Simulation summary

DD-r2SCAN gives the N_i defect in baddeleyite-type HfO2 (net spin 1 μB at charge -2 and 0 μB at charge -3) (remark: one charge is never the lowest (negative U); the same atoms are lower as another defect; the carrier changes its orbital on the way; the host also self-traps holes; from an extrapolated curve; such barriers missed their lab check, and real ones can be far lower) a classical hole capture barrier at charge -3 from the configuration coordinate diagram of 0.67 eV.